- Al2SiO [I-42d]: r2SCAN with spin–orbit coupling (remark: The undoped crystal's own electrons and holes change the coefficient by 10 μV/K or more up to 10²⁰ per cm³ at 300 K, up to 10²¹ at 600 K and up to 10²¹ at 900 K, and the second set's often at heavier doping and lower temperature too. Those values hang on the overlap, and on giving electrons and holes the same relaxation time. r2SCAN can close a real gap. HSE06 gives these bands no gap) undoped Seebeck coefficient (a, 300 K) 23 μV/K, undoped Seebeck coefficient (a, 600 K) 33 μV/K, undoped Seebeck coefficient (a, 900 K) 33 μV/K, undoped Seebeck coefficient (c, 300 K) 6 μV/K, undoped Seebeck coefficient (c, 600 K) 8 μV/K, undoped Seebeck coefficient (c, 900 K) 12 μV/K